Computed values

Mo interstitial in a-Nb2O5, charge state q = +4, electron chemical potential at midgap, average over the cells' most stable sites
functional: DD-PBE0 on r2SCAN geometries
remark: not checked against measurements; a learned potential made the glass; charge or spin leaves the guest in some cells
incorporation energy relative to an isolated Mo atom: -9.53 eV